Simulation summary

adsorption of HCl on Ta-terminated θ-TaN(0001) (bare) (coverage 1.12 per nm², reacted: split into Cl (on Ta) and H (on Ta), 1 Cl-H bond opened) was studied in RPBE (remark: the same calculation in r2SCAN+rVV10 missed its lab check; the surface is metastable, as it has a lower form; other products may be lower), where its reactive adsorption energy from the gas (negative if exothermic) equals -3.45 eV. single-atom Ir on a free-standing graphene monolayer with a 4-atom vacancy (central C + 3 first neighbours) was studied in HSE06+rVV10 on r²SCAN+rVV10 geometries (remark: the same calculation in r2SCAN+rVV10 missed its lab check), where its binding energy (at its deepest site, against the free atom, positive if bound) equals 6.68 eV and its energy relative to an adatom on the pristine sheet (at its deepest site) equals -5.50 eV. Within ωB97M-V/SMD//B3LYP-D4, the wet-etch step in which aqueous HF<sub>2</sub>⁻ breaks the SiH-Si dimer backbond of the H-capped Si9 cage cut from Si(100) (1 M etchant, +3 explicit H2O, direct reaction, no adduct formed) (remark: this method missed its lab check) is found to have a Gibbs energy of the reactant complex relative to the separated reactants (25 °C) of 30.9 kJ/mol, a Gibbs energy of the first transition state relative to the separated reactants (Si-F forms and Si-Si breaks, 25 °C) of 108.2 kJ/mol, a Gibbs energy of the intermediate relative to the separated reactants (with the bond broken and a new group on the center, 25 °C) of 86.7 kJ/mol, a Gibbs energy of the second transition state relative to the separated reactants (2 H transfers, 25 °C) of 106.4 kJ/mol and a Gibbs energy of the product complex relative to the separated reactants (25 °C) of -58.0 kJ/mol. wurtzite GaN with Ca on 8.33% of the cation sites and Ti on 8.33% of the cation sites ((0001) film at +2% biaxial strain, one quasi-random Ga40Ca4Ti4N48 cell) was studied in r²SCAN+rVV10, where its density equals 5.441 g/cm³, its effective polar phonon frequency (perpendicular to c) equals 500 cm-1 and its effective polar phonon frequency (along c) equals 458 cm-1. Within transition-state theory on optB88-vdW//r²SCAN+rVV10, the reaction [C5H7O2]* + Mo(MeCp)(CO)2(NO) → [C5H7O2]Mo(MeCp)(CO)(NO)* + CO (Mo(MeCp)(CO)2(NO) = dicarbonyl(methylcyclopentadienyl)(nitrosyl)molybdenum) at a full inhibitor layer of acetylacetone (enol) (bound by Hacac → C5H7O2* + ½ H2; 3.3 per nm²) on bare Mo(110) (1.54 nm² cell, gas at 10 Pa) (remark: not checked against measurements; an unconfirmed saddle; with estimated vibrations) is found to have a log10 of the net rate per site in s⁻¹, ignoring competing reactions (150 °C) of -25.7, a log10 of the net rate per site in s⁻¹, ignoring competing reactions (250 °C) of -21.6 and a log10 of the net rate per site in s⁻¹, ignoring competing reactions (350 °C) of -18.8. gaseous Mo4F20 (from the crystal with space group C2/m, 1 formula unit per primitive cell) was studied in r²SCAN on an unrelaxed geometry taken from a crystal, where its energy of the broken-symmetry S = 0 state relative to the broken-symmetry S = 1 state equals 0.0 kJ/mol, its energy of the S = 2 state relative to the broken-symmetry S = 1 state equals 4.0 kJ/mol, its energy of the S = 0 state relative to the broken-symmetry S = 1 state equals 135 kJ/mol, its energy of the S = 4 state relative to the broken-symmetry S = 1 state equals 904 kJ/mol and its energy of the S = 6 state relative to the broken-symmetry S = 1 state equals 1979 kJ/mol. Within r²SCAN+SOC + Boltzmann transport with a constant mean free path, Zr<sub>2</sub>Be<sub>17</sub> intermetallic in R-3m (r²SCAN geometry) (remark: the same calculation in r2SCAN missed its lab check) is found to have an apparent carrier density from the size of the mean Hall coefficient at 295 K of 5.63 ×10²² cm⁻³ and a Hall mobility at 295 K per nm of mean free path of 0.605 cm²/(V s). an antiparallel bilayer of MgCl2 on H-MoTe2 in AbA CbA stacking (registry given bottom first, anions in caps, strained to a shared lattice constant a) was studied in HSE06-D3(BJ) on r²SCAN+rVV10 geometries (remark: not checked against measurements; sensitive to the layer spacing, which this method didn't relax), where its energy relative to AbA BaC stacking equals 7.80 meV per unit cell. Within ωB97M-V/SMD//B3LYP-D4, the aqueous-phase hydrolysis of the Ga-As linkage by H<sub>3</sub>O⁺ in the Ga(OH)<sub>2</sub>(H<sub>2</sub>O)-AsH<sub>2</sub> cluster representing GaAs (extra explicit H2O: 6, etchant: 1 mol/L, reaction type: hydrolysis) (remark: this method missed its lab check; the change with temperature is unreliable; the metal has fewer neighbors than in many solids, so may react far more easily than its film; the metal may hold too few waters; ωB97M-V's barriers on metals are below measured ones) is found to have a Gibbs energy barrier at 80 °C (largest rise from the reactants or any minimum reached first) of 82.2 kJ/mol, a log10 of the Eyring rate per bond in s⁻¹ (80 °C, 1 mol/L of etchant) of 0.7, a Gibbs energy barrier at 160 °C (largest rise from the reactants or any minimum reached first) of 84.9 kJ/mol and a log10 of the Eyring rate per bond in s⁻¹ (160 °C, 1 mol/L of etchant) of 2.7. Within r²SCAN+SOC + Boltzmann transport with a constant mean free path, LaRhZn intermetallic in Pnma (crystal structure from r2SCAN, cell edges b, a, c in order of increasing length) (remark: the same calculation in r2SCAN missed its lab check; so anisotropic that a polycrystal's value can lie far from the mean) is found to have an apparent carrier density from the size of the mean Hall coefficient at 295 K of 1.91 ×10²² cm⁻³ and a Hall mobility at 295 K per nm of mean free path of 1.32 cm²/(V s). A defect pair of nitrogen incorporated on the oxygen sublattice and germanium incorporated on the indium sublattice (NO–GeIn) in cubic indium oxide (charge +3, spin 1/2, on the In site with 6 O at a mean 2.19 Å, about C1 symmetry, nucleus: In with 5 O at 2.12 to 2.15 Å, 2.88 Å from the atom with the most spin) was studied in DD-PBE0 on HSE06 geometries (remark: the isotropic part lacks core polarization), where its isotropic ¹¹⁵In hyperfine coupling a equals -17.5 MHz and its axial ¹¹⁵In hyperfine coupling b (A∥ = a + 2b) equals 1.29 MHz. Within DFT-r2SCAN, an In atom (bonded to 4 O; to 5 O without the defect; 3.81 Å from the defect) at an O vacancy holding two H (charge 0; as two H on metals; the missing O was bonded to 2 Ga and 1 Zn; nearest metals Zn at 1.8 Å, Ga at 2.0 Å, Ga at 2.2 Å, In at 3.6 Å and Zn at 3.7 Å) in a-InGaZnO<sub>4</sub> (cooling rate 270 K/ps) (remark: such values missed their lab check, which had only other elements; a learned potential made the glass; includes a lasting rearrangement of the glass) is found to have a quadrupole coupling C_Q of ¹¹⁵In of -311 MHz and a field-gradient asymmetry η of 0.45. An ordered monolayer of the alkyne C8H6 (Ge-H* + R-C≡CH → Ge-CH=CHR*, R = phenyl) on (2×1)-reconstructed Ge(100) surface with each dimer atom capped by a single H (coverage 3.13 molecules nm⁻², 2 per surface cell) was studied in rev-vdW-DF2 (remark: this kind of calculation missed its lab check; such changes were mostly too negative), where its change in work function on coating (the step in the vacuum level, with no band bending) equals -0.78 eV. Within DFT-r2SCAN, an In atom (bonded to 5 O; 3.57 Å from the defect) at interstitial H (charge -1; as H on metal; nearest metals Ga at 1.5 Å, Ga at 2.3 Å, Zn at 2.5 Å, Zn at 3.0 Å and Ga at 3.1 Å) in amorphous indium gallium zinc oxide with an atomic ratio of In:Ga:Zn = 1:1:4 (remark: not checked against measurements; a learned potential made the glass; usually not the lowest form at this charge; without the cell's charged background, about 0.2 eV higher per unit of positive charge; with the core hole its sign may differ) is found to have an initial-state In 1s binding-energy shift (relative to its element's mean in the defect-free film) of -0.27 eV and an initial-state In 1s binding-energy shift (relative to the same atom without the defect) of -0.44 eV. the surface reaction SiF2I2(a) → SiFI2(a) + F(a) on the Si termination of hexagonal MoSi2(10-11) was studied in optB88-vdW//rev-vdW-DF2 (remark: not checked against measurements; an adsorbate has partly split), where its reaction energy (each species adsorbed separately) equals -0.58 eV. A Zn atom (bonded to 5 O; to 4 O without the defect; 2.28 Å from the defect) at interstitial H (charge +1; as a hydroxyl; nearest metals Zn at 2.3 Å, In at 2.4 Å, In at 2.5 Å, Zn at 2.6 Å and In at 3.0 Å) in amorphous indium gallium zinc oxide with an atomic ratio of In:Ga:Zn = 5:1:6 was studied in LAK on r²SCAN geometries (remark: such values missed their lab check; a learned potential made the glass), where its quadrupole coupling C_Q of ⁶⁷Zn equals 22.0 MHz.